DFT results

O32TiW7Zn16 (C2) by r²SCAN+U => total magnetic moment per atom 0.00 μB/atom
NaPF6 (sodium hexafluorophosphate) (Fm-3m) by r²SCAN+rVV10 => total magnetic moment per atom 0.00 μB/atom
Bi2Fe4O9 (Pbam) by hybrid DFT (HSE06) => total magnetic moment per atom 0.00 μB/atom
CoCu7O48Y24 (P-1) by r²SCAN+U (remark: the magnetic order is undecided) => total magnetic moment per atom 0.03 μB/atom
CrB-type strontium monogermanide by r²SCAN+rVV10 => total magnetic moment per atom 0.00 μB/atom
AgAuSe (C2/m) by DFT (r2SCAN) => total magnetic moment per atom 0.00 μB/atom
C2V3 (Cmcm) by r²SCAN+rVV10 => total magnetic moment per atom 0.00 μB/atom
GeTe3 (Pmm2) by r²SCAN+rVV10 => total magnetic moment per atom 0.00 μB/atom